DFT results

Task: estimate the EV93 result for GaPu$_{3}$(111) (Pm-3m) (5.1 Å thick film) (remark: not the ground state).
Answer: magnetic moment 4.62 μB/atom

Q: What does WC give for GdSn2 (Cmcm)?
A: The magnetic moment is 2.35 μB/atom.

Q: What does vdW-DF2 give for MnWIr6 (P-6m2) (remark: not the ground state)?
A: The magnetic moment is 0.32 μB/atom.

Task: estimate the PBEsol result for Ni$_{2}$PtFe (Pm).
Answer: magnetic moment 1.08 μB/atom